optB88-vdW on rev-vdW-DF2 geometries gives an ordered monolayer of the thiol C12H26S (R-SH → RS* + ½ H2, R = dodecyl) on bare CoSi2(111), ending in a Si-Co-Si trilayer (areal density 5.47 nm⁻², 2-molecule supercell) (remark: not checked against measurements) a reaction energy per molecule (from the uncoated surface and the gas, negative if favourable) of -1.55 eV.
BEEF-vdW on rev-vdW-DF2 geometries gives an ordered monolayer of the carboxylic acid C13H26O2 (R-COOH → RCOO* + H*, R = dodecyl, H* on a surface anion) on bare AlN(10-10) (2.59 molecules per nm², 2 per cell) (remark: not checked against measurements) a reaction energy per molecule (from the uncoated surface and the gas, negative if favourable) of -5.03 eV.
rev-vdW-DF2 predicts that an ordered monolayer of the aminosilane C15H36N2Si (O-H* + R-SiMe2(NMe2) → O-SiMe2R* + HNMe2, R = 11-aminoundecyl) on hydroxylated α-Al2O3(0001) (15.3 bridging OH/nm²) (areal density 2.04 nm⁻², 2-molecule supercell) (remark: not checked against measurements) has a reaction energy per molecule (from the uncoated surface and the gas, negative if favourable) of -1.09 eV and a reaction energy per area (from the uncoated surface and the gas, negative if favourable) of -2.2 eV/nm².
rev-vdW-DF2 gives an ordered monolayer of the carboxylic acid C12H22O2 (R-COOH → RCOO* + H*, R = undec-10-enyl, H* on a surface anion) on bare anatase TiO2(101) (3.45 molecules per nm², 2 per cell) (remark: not checked against measurements) a reaction energy per molecule (from the uncoated surface and the gas, negative if favourable) of -2.06 eV and a reaction energy per area (from the uncoated surface and the gas, negative if favourable) of -7.1 eV/nm².
rev-vdW-DF2 predicts that an ordered monolayer of the amine C18H39N (R-NH2 → RNH2*, R = octadecyl) on bare Rh(111) surface (areal density 4.6 nm⁻², 2-molecule supercell) (remark: not checked against measurements) has a reaction energy per molecule (from the uncoated surface and the gas, negative if favourable) of -2.48 eV, a reaction energy per area (from the uncoated surface and the gas, negative if favourable) of -11.4 eV/nm² and a work function of the uncoated surface of 5.46 eV.
BEEF-vdW on rev-vdW-DF2 geometries gives an ordered monolayer of the alkyne C8H6 (R-C≡CH → RCC* + ½ H2, R = phenyl) on adsorbate-free NiAl(110) (areal density 3.46 nm⁻², 2-molecule supercell) (remark: not checked against measurements) a reaction energy per molecule (from the uncoated surface and the gas, negative if favourable) of -0.99 eV and a work function of the uncoated surface of 4.91 eV.
r²SCAN+rVV10 on rev-vdW-DF2 geometries predicts that an ordered monolayer of the sulfonic acid C8H18O3S (R-SO3H → RSO3* + ½ H2, R = octyl) on bare Ag(111) (3.97 molecules per nm², 2 per cell) (remark: not checked against measurements) has a reaction energy per molecule (from the uncoated surface and the gas, negative if favourable) of -1.69 eV and a work function of the uncoated surface of 4.55 eV.
rev-vdW-DF2 gives an ordered monolayer of the amine C8H19N (R-NH2 → RNH2*, R = octyl) on bare tetragonal SrTiO3(001), TiO2-ended (3.3 molecules per nm², 1 per cell) (remark: not checked against measurements) a reaction energy per molecule (from the uncoated surface and the gas, negative if favourable) of -1.75 eV and a reaction energy per area (from the uncoated surface and the gas, negative if favourable) of -5.8 eV/nm².
BEEF-vdW on rev-vdW-DF2 geometries predicts that an ordered monolayer of the carboxylic acid C12H22O2 (R-COOH → RCOO* + ½ H2, R = undec-10-enyl) on bare Ir(111) (3.93 molecules per nm², 1 per cell) (remark: not checked against measurements; a thicker slab probably binds a little more strongly) has a reaction energy per molecule (from the uncoated surface and the gas, negative if favourable) of -1.17 eV.
r²SCAN+rVV10 on rev-vdW-DF2 geometries predicts that an ordered monolayer of the alkyne C12H5F17 (R-C≡CH → RCC* + ½ H2, R = 1H,1H,2H,2H-perfluorodecyl) on bare Au(111) (3.43 molecules per nm², 1 per cell) (remark: not checked against measurements; without the herringbone reconstruction) has a reaction energy per molecule (from the uncoated surface and the gas, negative if favourable) of -0.89 eV and a work function of the uncoated surface of 5.28 eV.
rev-vdW-DF2 gives an ordered monolayer of the thiol C6HF5S (R-SH → RS* + H*, R = pentafluorophenyl, H* on a surface anion) on uncovered (10-10) surface of hexagonal wurtzite-type ZnO (areal density 2.98 nm⁻², 1-molecule supercell) (remark: not checked against measurements) a reaction energy per molecule (from the uncoated surface and the gas, negative if favourable) of -2.25 eV and a reaction energy per area (from the uncoated surface and the gas, negative if favourable) of -6.7 eV/nm².
rev-vdW-DF2 predicts that an ordered monolayer of the phosphonic acid C6H7O3P (R-PO(OH)2 → RPO3H* + H*, R = phenyl, H* on a surface anion) on adsorbate-free MgO(100) (areal density 3.25 nm⁻², 2-molecule supercell) (remark: not checked against measurements) has a reaction energy per molecule (from the uncoated surface and the gas, negative if favourable) of -2.50 eV and a reaction energy per area (from the uncoated surface and the gas, negative if favourable) of -8.1 eV/nm².
optB88-vdW on rev-vdW-DF2 geometries predicts that an ordered monolayer of the carboxylic acid C12H24O2 (R-COOH → RCOO* + ½ H2, R = undecyl) on bare Pt(111) surface (areal density 4.28 nm⁻², 2-molecule supercell) (remark: not checked against measurements) has a reaction energy per molecule (from the uncoated surface and the gas, negative if favourable) of -1.50 eV.
optB88-vdW on rev-vdW-DF2 geometries predicts that an ordered monolayer of the amine C18H39N (R-NH2 → RNH2*, R = octadecyl) on adsorbate-free RuAl(110) (areal density 3.99 nm⁻², 1-molecule supercell) (remark: not checked against measurements; r2SCAN+rVV10's magnetism here may be an artefact) has a reaction energy per molecule (from the uncoated surface and the gas, negative if favourable) of -3.11 eV.
optB88-vdW on rev-vdW-DF2 geometries predicts that an ordered monolayer of the carboxylic acid C12H25NO2 (R-COOH → RCOO* + H*, R = 11-aminoundecyl, H* on a surface anion) on bare monoclinic ZrO2(-111) (4.51 molecules per nm², 2 per cell) (remark: not checked against measurements) has a reaction energy per molecule (from the uncoated surface and the gas, negative if favourable) of -3.40 eV.
optB88-vdW on rev-vdW-DF2 geometries predicts that an ordered monolayer of the thiol C8H18S (R-SH → RS* + ½ H2, R = octyl) on bare Cu(110) surface (areal density 3.72 nm⁻², 1-molecule supercell) (remark: not checked against measurements; without the metal adatoms that real thiolates bind; a thicker slab binds a little more weakly) has a reaction energy per molecule (from the uncoated surface and the gas, negative if favourable) of -2.30 eV.
r²SCAN+rVV10 on rev-vdW-DF2 geometries gives an ordered monolayer of the alkene C8H3F5 (Si-H* + R-CH=CH2 → Si-CH2CH2R*, R = pentafluorophenyl) on Si(111) with a full monolayer of atomic H in atop positions (areal density 3.91 nm⁻², 2-molecule supercell) (remark: not checked against measurements) a reaction energy per molecule (from the uncoated surface and the gas, negative if favourable) of -1.96 eV.
rev-vdW-DF2 gives an ordered monolayer of the amine C12H27N (R-NH2 → RNH2*, R = dodecyl) on bare Re(0001) surface (areal density 4.36 nm⁻², 2-molecule supercell) (remark: not checked against measurements) a reaction energy per molecule (from the uncoated surface and the gas, negative if favourable) of -1.93 eV, a reaction energy per area (from the uncoated surface and the gas, negative if favourable) of -8.4 eV/nm² and a work function of the uncoated surface of 5.29 eV.
r²SCAN+rVV10 on rev-vdW-DF2 geometries gives an ordered monolayer of the amine C18H39N (R-NH2 → RNH2*, R = octadecyl) on adsorbate-free ZrN(100) (areal density 3.82 nm⁻², 2-molecule supercell) (remark: not checked against measurements) a reaction energy per molecule (from the uncoated surface and the gas, negative if favourable) of -2.58 eV and a work function of the uncoated surface of 2.28 eV.
rev-vdW-DF2 gives an ordered monolayer of the aminosilane C16H37NSi (O-H* + R-SiMe2(NMe2) → O-SiMe2R* + HNMe2, R = dodecyl) on hydroxylated rutile SnO2(110), with 4.7 terminal OH and 4.7 bridging OH per nm² (areal density 2.33 nm⁻², 1-molecule supercell) (remark: not checked against measurements; sensitive to the slab's thickness) a reaction energy per molecule (from the uncoated surface and the gas, negative if favourable) of -1.49 eV and a reaction energy per area (from the uncoated surface and the gas, negative if favourable) of -3.5 eV/nm².
r²SCAN+rVV10 on rev-vdW-DF2 geometries predicts that an ordered monolayer of the alcohol C8H18O (R-OH → RO* + ½ H2, R = octyl) on bare Ni(111) surface (areal density 3.85 nm⁻², 1-molecule supercell) (remark: not checked against measurements) has a reaction energy per molecule (from the uncoated surface and the gas, negative if favourable) of -1.55 eV and a work function of the uncoated surface of 5.03 eV.
r²SCAN+rVV10 on rev-vdW-DF2 geometries gives an ordered monolayer of the amine C12H27N (R-NH2 → RNH2*, R = dodecyl) on bare GaN(10-10) (4.06 molecules per nm², 2 per cell) (remark: not checked against measurements; protons moved, so the layer isn't quite the equation's product) a reaction energy per molecule (from the uncoated surface and the gas, negative if favourable) of -3.00 eV.
r²SCAN+rVV10 on rev-vdW-DF2 geometries predicts that an ordered monolayer of the thiol C10H5F17S (R-SH → RS* + ½ H2, R = 1H,1H,2H,2H-perfluorodecyl) on bare Ti(0001) (3.37 molecules per nm², 1 per cell) (remark: not checked against measurements; r2SCAN+rVV10's magnetism here may be an artefact; without spin, though the layer may be magnetic) has a reaction energy per molecule (from the uncoated surface and the gas, negative if favourable) of -3.76 eV.
rev-vdW-DF2 gives an ordered monolayer of the carboxylic acid C9H18O2 (R-COOH → RCOO* + ½ H2, R = octyl) on bare TiC(100) (5.36 molecules per nm², 1 per cell) (remark: not checked against measurements) a reaction energy per molecule (from the uncoated surface and the gas, negative if favourable) of -1.54 eV, a reaction energy per area (from the uncoated surface and the gas, negative if favourable) of -8.3 eV/nm² and a work function of the uncoated surface of 4.69 eV.